Simulation summary

With PBEsol, we obtain for Cu2InGaSe4 (I-4) a formation energy from the elements of -0.4 eV/atom.
With PET-OMat-S (machine-learned potential), we obtain for scandium indium yttrium nitride (ScIn2YN4) (C2/m, #12) a mean atomic volume of 13 Å3/atom.